DFT results

Formula & Symmetry & Theory & Result & expt. \\
\hline
InAl2As2Bi & P3m1 & PBEsol+D3 & volume 27 Å3/atom & - \\
LaRuIrGa2 & I-4m2 & PBEsol+SOC & calculated band-gap energy 0.0 eV & - \\
HfSeH2 & R-3m & rVV10 & stiffness matrix element C13 14.31 GPa; stiffness matrix element C33 62.30 GPa; stiffness matrix element C44 12.84 GPa; VRH Poisson's ratio 0.267 & - \\
Ta2O5 & Cmmm & DD-RSH-CAM & calculated band-gap energy 4.6 eV & Ta2O5 (phase not stated): band gap 4.0 eV (approximate) \\